r2SCAN+rVV10 predicts that the reaction [C6H6N]* + HfCl4 → Cl* + [C6H6N]HfCl3 at a full inhibitor layer of aniline (bound by aniline + OH* → C6H6N* + H2O; 4.6 per nm²) on hydroxylated monoclinic HfO2(-111), with 2.3 terminal OH and 2.3 bridging OH per nm² (1.31 nm² cell) (remark: an unconfirmed saddle) has a Bader net atomic charge of the reacting N at the saddle point of -1.26 e and a Bader net atomic charge of the reacting Cl at the saddle point of -0.72 e. transition-state theory on optB88-vdW//r2SCAN+rVV10 gives tricarbonyl(trimethylenemethane)ruthenium adsorbed on a full inhibitor layer of acetone (bound by acetone → C3H5O* + ½ H2; 3.4 per nm²), less one molecule per cell, on bare TiN(100) surface (supercell area of 1.78 nm²) (remark: not checked against measurements; with estimated vibrations) a k_B T² d ln k_des/dT for molecular desorption at 250 °C of 0.95 eV, a log10(k_des/s⁻¹) for molecular desorption at 150 °C of 8.3, a log10(k_des/s⁻¹) for molecular desorption at 250 °C of 10.5 and a log10(k_des/s⁻¹) for molecular desorption at 350 °C of 11.9. transition-state theory on rev-vdW-DF2//r2SCAN+rVV10 predicts that the reaction [C2F3O2]* + HfCl4 → Cl* + [C2F3O2]HfCl3* at a full inhibitor layer of CF3COOH (bound by CF3COOH → C2O2F3* + ½ H2; 6.3 per nm²), less one molecule per cell, on bare Ru(0001) (1.57 nm² cell, gas at 10 Pa) (remark: not checked against measurements; from a constrained structure, not a true saddle; the top may be a constrained point on the way into the layer; with estimated vibrations) has a log10 k_fwd (k_fwd in s⁻¹, adsorbed reactant) at 250 °C of 0.3. optB88-vdW//r2SCAN+rVV10 gives the reaction RuCp2 → C10H9Ru* + H* (by C-H scission, with the H going to the surface's O; RuCp2 = bis(cyclopentadienyl)ruthenium) on W(110)-(2×1)-O (0.5 ML, threefold hollow sites) (supercell area of 1.13 nm²) (remark: not checked against measurements) an energy change of reaction from isolated reactants to adsorbed products of -0.36 eV. transition-state theory on optB88-vdW//r2SCAN+rVV10 predicts that the reaction MoCl5 → MoCl4* + Cl* on fluorine-functionalized amorphous Al2O3 at a coverage of 7.2 F/nm² (1.11 nm² slab cell, gas phase at 10 Pa) (remark: r2SCAN+rVV10 missed its lab check on sticking probabilities; includes a rearrangement of the surface; one patch of a glass that a learned potential made; the adsorbed molecule has a nearly broken bond; the product can fall back, so it assumes a further step that takes 1 s; the saddle may be that of another motion; the slab has a lower form; with estimated vibrations) has a log10 of the site-normalized net reaction rate in s⁻¹ at 150 °C, with competing channels neglected of -7.4, a log10 of the site-normalized net reaction rate in s⁻¹ at 250 °C, with competing channels neglected of -6.2, a log10 of the site-normalized net reaction rate in s⁻¹ at 350 °C, with competing channels neglected of -6.8 and a log10 of the site-normalized net reaction rate in s⁻¹ at 450 °C, with competing channels neglected of -7.9. RPBE//r2SCAN+rVV10 gives the reaction C3H9Si* → CH3* + C2H6Si* at a full inhibitor layer of chlorotrimethylsilane (bound by SiMe3Cl → SiC3H9* + Cl*; 2.0 per nm²) on clean (110) surface of molybdenum (supercell area of 1.54 nm²) (remark: r2SCAN+rVV10 missed its lab check on layers' densities and losses; the products may lie far above their lowest places) a reaction energy with products adsorbed of 0.12 eV. transition-state theory on rev-vdW-DF2//r2SCAN+rVV10 gives tetrakis(ethylmethylamido)hafnium adsorbed on α-cristobalite SiO2(101) slab terminated by single silanols at a coverage of 4.9 nm⁻² (supercell area of 1.63 nm²) (remark: not checked against measurements) a k_B T² d ln k_des/dT for molecular desorption at 250 °C of 0.98 eV, a log10(k_des/s⁻¹) for molecular desorption at 150 °C of 8.4, a log10(k_des/s⁻¹) for molecular desorption at 250 °C of 10.6 and a log10(k_des/s⁻¹) for molecular desorption at 350 °C of 12.2. transition-state theory on r2SCAN+rVV10 predicts that the reaction Ru(tmm)(CO)3 → Ru(tmm)(CO)2* + CO (Ru(tmm)(CO)3 = tricarbonyl(trimethylenemethane)ruthenium) at a full inhibitor layer of pyridine (bound by pyridine → C5H4N* + H*; 2.0 per nm²), less one molecule per cell, on native oxide of molybdenum, modeled as amorphous MoO3 with 4.1 OH per nm² (1.46 nm² slab cell, gas phase at 10 Pa) (remark: not checked against measurements; from a constrained structure, not a true saddle; one patch of a glass that a learned potential made; with estimated vibrations) has a log10 of the site-normalized net reaction rate in s⁻¹ at 150 °C, with competing channels neglected of -12.9, a log10 of the site-normalized net reaction rate in s⁻¹ at 250 °C, with competing channels neglected of -10.3 and a log10 of the site-normalized net reaction rate in s⁻¹ at 350 °C, with competing channels neglected of -8.6.